DFT results

Within PBEsol on r2SCAN+rVV10 geometries, a polar orthorhombic Hf0.5Zr0.5O2(001) thin film (space group Pca2_1) with silicon-terminated CoSi2(001) top and bottom electrodes shorted together (8 cation planes thick, ordered alloy, fluorite-type CoSi2 strained to fit the film, abrupt single-domain model, polarization counted from cubic fluorite, with 1/2 F added for each outermost cation at its top interface, polarized away from the top interface) (remark: not checked against measurements; the electrode is strained by up to 5.1%; an electrode reconstructed; includes any change in the interface's reconstruction) is found to have an energy change from the stoichiometric interface (relative to F2 at 0 K, uncorrected) of -4.04 eV per F added.